Simulation summary

BiEuO9W2 in Pnma / r²SCAN / site moments (Eu) 5.93 μB
Ca3In2Zn4 in C2/m / r²SCAN / mean Bader basin volume (Ca) 14.8 Å³ / mean Bader basin volume (Zn) 24.6 Å³ / mean Bader basin volume (In) 32.1 Å³
In3RuSn2Y3 in P-62m / r²SCAN / interband ε2 (0.5 eV) 14 / interband ε2 (0.75 eV) 19 / interband ε2 (1 eV) 25 / interband ε2 (1.25 eV) 18 / interband ε2 (1.5 eV) 23 / interband ε2 (2 eV) 17
AsCHf2 in R3m / r²SCAN / nearest neighbours (Hf–C) 2.30 Å / nearest neighbours (Hf–As) 2.72 Å
Ir3MgTa2 in P4/mmm / r²SCAN / states at the Fermi level per eV per atom of its element (Ta 5d) 1.04 / states at the Fermi level per eV per atom of its element (Ir 5d) 0.40
FePd4V in P4/mmm / r²SCAN (remark: metallic, and in good metals electrons carry most of the heat) / bulk over shear modulus 2.63 / longitudinal sound speed 5.04 km/s / transverse sound speed 2.53 km/s / mean sound speed 2.84 km/s / Debye temperature 347 K / minimum lattice thermal conductivity 0.95 W/(m K)
HfS4Sc2 in Cmmm / r²SCAN / reflectance (450 nm) 19 % / reflectance (550 nm) 7 % / reflectance (633 nm) 18 % / reflectance (650 nm) 24 %
BFe2W in Cmcm / r²SCAN / largest spin moment within a sphere 2.03 μB / best other order less best altermagnet -30 meV per magnetic atom
Zr4Rh3Au in Imm2 / r²SCAN / mean Bader basin volume (Zr) 14.0 Å³ / mean Bader basin volume (Rh) 22.9 Å³ / mean Bader basin volume (Au) 24.9 Å³
Cl18K2MnNb6 in R-3 / r²SCAN+U / mean Bader charge (K) 0.90 e / mean Bader charge (Mn) 1.49 e / mean Bader charge (Nb) 1.39 e / mean Bader charge (Cl) -0.65 e
ScNbO4 (scandium orthoniobate) in Pnc2 / r²SCAN / bulk over shear modulus 2.40 / longitudinal sound speed 7.39 km/s / transverse sound speed 3.83 km/s / mean sound speed 4.28 km/s / Debye temperature 562 K / minimum lattice thermal conductivity 1.6 W/(m K)
BFeO4Pb in Pnma / r²SCAN+U / electron mass (along a) 10 m_e / electron mass (along c) 11 m_e